{"formula": "(001) surface of SnF4", "case": "ligand transfer F* + GeCl4 → Cl* + GeFCl3, which hands Cl to a top Sn atom (originally bonded to 6 F), cell area 1.65 nm²", "xc": "RPBE//r2SCAN+rVV10", "remark": "r2SCAN+rVV10 missed its lab check on barriers", "intrinsic activation energy (relative to the adsorbed reactant) [eV]": 1.10, "ΔE_TS (relative to the separated reactants) [eV]": 1.58, "reverse barrier height referenced to the adsorbed products [eV]": 1.36, "effective activation energy E_a,eff (largest uphill climb from any state to a later one, desorption included) [eV]": 1.58}
{"formula": "bare bixbyite Y2O3(111)", "case": "etch step CH2F2(g) → CH2F (on 1 O and 1 Y) + F (on 3 Y) (CH2F2 breaking its C-F bond), 1.94 nm² cell", "xc": "RPBE//r2SCAN+rVV10", "remark": "not checked against measurements", "energy barrier from the adsorbed reactants to the transition state [eV]": 1.45, "ΔE_TS vs. isolated reactants [eV]": 1.24, "reverse activation energy [eV]": 3.70}
{"formula": "4H-SiC(0001):H (1 H per top Si)", "case": "etch step (*C)3Si(OH) + H2O(g) → (*C)2Si(OH)2 + *CH (H2O breaking the Si-C back bond), in-plane cell area of 0.98 nm²", "xc": "RPBE//r2SCAN+rVV10", "remark": "r2SCAN+rVV10 missed its lab check on barriers; on the hexagonally stacked one of this polytype's two terraces", "energy barrier from the adsorbed reactants to the transition state [eV]": 3.50, "ΔE_TS vs. isolated reactants [eV]": 3.36, "reverse activation energy [eV]": 1.33}
{"formula": "α-cristobalite SiO2(101) with 4.9 single silanols per nm²", "case": "reaction O-H* + SiCl4 + NH3 → O-SiCl3* + NH3·HCl (first ligand exchange), 1.63 nm² cell", "xc": "HSE06-D3(BJ)//r2SCAN+rVV10 with a CCSD(T) cluster correction", "remark": "r2SCAN+rVV10 missed its lab check on barriers", "E_a (from the adsorbed state) [eV]": 0.45, "ΔE_TS (vs. separated reactants) [eV]": -0.70, "reverse activation barrier E_a,r with respect to the adsorbed products [eV]": 1.45}
{"formula": "H12Si108 model of a-Si:H with 10% H", "case": "reaction Si-H + HCl → Si-Cl + H2 of one molecule with one Si-H bond, at the bond with the lowest-energy activated complex found", "xc": "rev-vdW-DF2 on r2SCAN+rVV10 geometries", "remark": "barely checked against measurements; a learned potential made the glass; probably about 0.2 eV too low, to judge by coupled cluster on molecules; a higher saddle may lie on the way", "activation energy relative to the molecule's lowest-energy state next to the bond [eV]": 0.90}
{"formula": "clean (111) surface of silicon in its 2×2 adatom reconstruction", "case": "reaction GeH3C4H9(g) → GeH2C4H9* + H* (dissociative adsorption; GeH2C4H9 goes to the Si adatom and H to the Si rest atom) at an adatom and the nearest rest atom (bare Si and bare Si), surface supercell of 1.54 nm²", "xc": "r2SCAN+rVV10", "remark": "this method missed its lab check on barriers; a barrierless path may exist; a lower path may exist", "activation barrier from the adsorbed state [eV]": 0.77, "energy of the transition state above the separated reactants [eV]": 0.23, "reverse activation energy [eV]": 2.44, "effective energy barrier (largest climb from any state to any later state on the path) [eV]": 0.77}
{"formula": "bare Re(0001) facet", "case": "reaction NH3 → NH2* + H* (dissociative adsorption), surface supercell of 1.05 nm²", "xc": "rev-vdW-DF2//r2SCAN+rVV10", "remark": "r2SCAN+rVV10 missed its lab check on barriers", "activation barrier from the adsorbed state [eV]": 1.16, "energy of the transition state above the separated reactants [eV]": 0.06, "reverse activation energy [eV]": 1.44}
{"formula": "AlN(0001) covered with H", "case": "reaction H* + H* → H2(g) (recombinative desorption) at two neighbouring top atoms (Al-H and Al-H), three-quarter H coverage of the outermost atoms, 1.00 nm² cell", "xc": "HSE06-D3(BJ)//r2SCAN+rVV10", "remark": "r2SCAN+rVV10 missed its lab check on barriers; a higher saddle may lie on the way", "barrier height ΔE‡ [eV]": 2.40, "reverse activation barrier from an intermediate [eV]": 0.35, "maximum rise in energy from any state to a later one on the full reaction and desorption profile [eV]": 2.83}
{"formula": "H-terminated Ge(111) (one H per surface Ge atom)", "case": "etch step (*Ge)GeHF2 + H2O(g) → *GeH + GeHF2(OH)(g) (H2O breaking the last Ge-Ge back bond), in-plane cell area of 1.25 nm²", "xc": "RPBE//r2SCAN+rVV10", "remark": "r2SCAN+rVV10 missed its lab check on barriers", "energy barrier from the adsorbed reactants to the transition state [eV]": 1.71, "ΔE_TS vs. isolated reactants [eV]": 1.81, "reverse activation barrier with respect to the adsorbed final state [eV]": 1.50, "largest forward energy span between any two states of the reaction profile, including desorption [eV]": 1.81}
{"formula": "hydrogen-terminated InN(000-1) surface", "case": "reaction Ga(CH3)3(g) + H* → Ga(CH3)2* + CH4(g) (exchange with a surface group; the molecule's C atom bonds to the surface group's H atom, and the rest of the molecule stays on the surface) at a surface N atom, H coverage of 3/4 monolayer, surface supercell of 1.30 nm²", "xc": "ωB97M-V//r2SCAN+rVV10", "remark": "not checked against measurements", "activation barrier from the adsorbed state [eV]": 1.85, "energy of the transition state above the separated reactants [eV]": -0.09, "E_b,rev referenced to the adsorbed products [eV]": 0.88}
{"formula": "hydroxylated m-HfO2(001) with 7.6 bridging OH per nm²", "case": "reaction O-Zr(NMe2)3* + H2O → O-Zr(NMe2)2(OH)* + HNMe2 (co-reactant's ligand exchange; following O-H* + Zr(NMe2)4 → O-Zr(NMe2)3* + HNMe2; the grafted Zr is bonded to two O and one OH of the surface), simulation cell of area 1.06 nm²", "xc": "HSE06-D3(BJ)//r2SCAN+rVV10", "remark": "r2SCAN+rVV10 missed its lab check on barriers; a higher saddle may lie on the way; a lower path may exist; the barrier may be largely the molecule's release from another site", "E_a (from the adsorbed state) [eV]": 0.67, "ΔE_TS (vs. separated reactants) [eV]": -0.24, "reverse activation barrier E_a,r with respect to the adsorbed products [eV]": 1.17}
{"formula": "amorphous Si3N4 surface with 4.3 F/nm² and 4.3 NH/nm²", "case": "etch step (*N)3SiF + CF4(g) → (*N)2SiF2 + *N(CF3) (CF4 breaking the Si-N back bond), attack on the 1.73 Å bond of the Si with pre-reaction bonds to F (1.58 Å) and N (1.73, 1.77, 1.80 Å), in a cell of 1.16 nm²", "xc": "r2SCAN+rVV10", "remark": "this method missed its lab check on barriers; a lower path may exist; a structure isn't fully relaxed; its edge-sharing tetrahedra may be unusually reactive; one patch of a glass that a learned potential made; one site of one small amorphous model; the surface is metastable, as it has a lower form", "energy barrier from the adsorbed reactants to the transition state [eV]": 3.64, "ΔE_TS vs. isolated reactants [eV]": 3.33, "reverse activation energy [eV]": 2.79, "overall reaction barrier, taken as the greatest climb from any state to one after it [eV]": 3.64}